Computed values

* CdAg in P4/nmm, on the lattice of AuAg: DFT-PBEsol resistivity–mean free path product in the basal plane 8.330 10⁻¹⁶ Ω m², ρ<sub>0λ</sub> along c 9.304 10⁻¹⁶ Ω m²